Computed values

Task: estimate the r²SCAN+rVV10 with HSE06 band edges result for I4/mmm Ca4P2O (001)/F-43m BAs (110).
Answer: valence offset (film less substrate) 0.56 eV and conduction offset (film less substrate) 0.84 eV

Task: estimate the r²SCAN+rVV10 with HSE06 band edges result for R-3m RbSmSe2 (10-14) contacted by P4/mmm TaRu (101) (remark: this method failed a lab check: a barrier's change between two metals on one substrate; 4f levels left out).
Answer: electron barrier 0.31 eV and hole barrier 2.20 eV

Task: estimate the r²SCAN+rVV10 result for Fm-3m Li2Se (110) grown on P3221 SiO2 (01-11).
Answer: shortest distance across 1.79 Å

Q: What does r²SCAN+rVV10 with HSE06 band edges give for R-3m CdCN2(01-12) on R-3 CaSnF6(01-12)?
A: The valence offset (film less substrate) is 5.12 eV and the conduction offset (film less substrate) is 0.74 eV.

Q: What does r²SCAN+rVV10 give for Fm-3m YP (100) grown on I41/amd HfSiO4 (110)?
A: The shortest distance across is 2.34 Å and the interface dipole is -0.49 eV.

Task: estimate the HSE06 with r²SCAN's spin-orbit shift result for a vertical ZnPS3/InSe heterostructure of monolayers.
Answer: computed lower sheet's gap 2.388 eV and computed upper sheet's gap 3.430 eV

Q: What does r²SCAN+rVV10 give for P3121 Te (10-10) grown on I-42d MgSiAs2 (001)?
A: The work of separation is 0.80 J/m², the shortest distance across is 2.50 Å and the interface dipole is -0.38 eV.

Q: What does r²SCAN+rVV10 give for P-3m1 Ni2In3 (0001) grown on I4/m Hf5Te4 (110)?
A: The work of separation is 1.03 J/m², the shortest distance across is 2.85 Å and the contact potential is 0.86 eV.

Q: What does r2SCAN give for a Ba3W electrode on Al2O3 (remark: a learned potential made the glass; this method failed a lab check: effective work function on HfO₂)?
A: The effective work function is 3.304 eV.

Task: estimate the r²SCAN+rVV10 result for Fm-3m MgO (100) grown on R-3m Sb2Te2Se (0001).
Answer: work of separation 0.33 J/m², shortest distance across 3.34 Å and interface dipole -0.33 eV

Task: estimate the r²SCAN+rVV10 with HSE06 band edges result for Pa-3 MgSe2 (100)/P3121 Te (10-10).
Answer: valence offset (film less substrate) -1.05 eV and conduction offset (film less substrate) 1.20 eV

Q: What does r²SCAN+rVV10 give for Pnma TiSi(001) on P63/mmc MoS2(0001)?
A: The shortest distance across is 2.60 Å and the interface dipole is -0.75 eV.

Task: estimate the r²SCAN+rVV10 with HSE06 band edges result for I-43d Y2C3(110) on Fdd2 Au2O3(110) (remark: this method failed a lab check: a barrier's change between two metals on one substrate).
Answer: electron barrier 1.05 eV and hole barrier 1.45 eV

Q: What does r²SCAN+rVV10 give for Fm-3m PbS (100) grown on Cmme Pb2OClF (010)?
A: The work of separation is 0.32 J/m², the shortest distance across is 2.96 Å and the interface dipole is -0.28 eV.

Q: What does r²SCAN+rVV10 give for Fd-3m ZrW2(110) on Fd-3m Ca2Nb2O7(110) (remark: this method failed a lab check: work of separation)?
A: The work of separation is 1.90 J/m².

Q: What does HSE06 give for As substituting for Si at the SiO2/4H-SiC(0001) interface (1.74×10¹⁴/cm²) (remark: an idealized interface; this method failed its lab check)?
A: The segregation energy (from the interior of 4H-SiC) is 0.02 eV.

Q: What does r²SCAN with hybrid band edges give for Al0.9Y0.1O0.91N0.39 in contact with 4H-SiC (remark: a learned potential made the glass)?
A: The hole barrier is 1.543 eV.

Task: estimate the r²SCAN+rVV10 result for P42/n Zr3Si (100) grown on R-3m RbLaO2 (10-14) (remark: this method failed a lab check: work of separation).
Answer: work of separation 1.47 J/m²

Task: estimate the r2SCAN result for the F interstitial at the interface between Ge and the Si(001) substrate (0.84×10¹⁴/cm²).
Answer: segregation energy (from the interior of Si) -0.30 eV and segregation energy (from the interior of Ge) -0.04 eV

Q: What does r²SCAN+rVV10 give for MgGa2O4 (001) with a Ni (111) overlayer?
A: The spacing is 2.12 Å.

Task: estimate the r2SCAN result for the interface between ZrC and Si (110).
Answer: interface energy 1.07 J/m²

Task: estimate the r²SCAN with HSE06 band edges result for IrSn2 on 6H-SiC(0001) (remark: this method failed its lab check).
Answer: electron barrier 1.31 eV and hole barrier 1.60 eV

Q: What does r2SCAN give for Sb substituting for Si at the Ti5Si3(10-11)/Si(001) interface (0.56×10¹⁴/cm²) (remark: the contact is strongly strained; an idealized interface; this method failed its lab check)?
A: The segregation energy (from the interior of Si) is -0.60 eV and the segregation energy (from the interior of Ti5Si3) is -0.48 eV.

Q: What does r²SCAN+rVV10 give for the SiP2S6 homobilayer?
A: The normal stiffness is 58.3 GPa/nm, the shear stiffness is 12.2 GPa/nm and the gap between the layers' outermost nuclei is 3.254 Å.